Simulation summary

## Heusler InAg2Li (#225)
PBEsol+SOC results
calculated electronic band gap: 0.00 eV

## PbNaSi (#194)
r²SCAN results
remark: doubtful
mean density of states in a window of roughly ±0.2 eV centred on EF: 0.400 states/eV per atom

## ordered Ga0.5Al0.5As (#156)
PBEsol results
atomic volume: 22.8 Å³/atom

## Ba3O2Te (I4/mmm)
PBEsol results
hole eff. mass (directional harmonic avg.): 0.300 m_e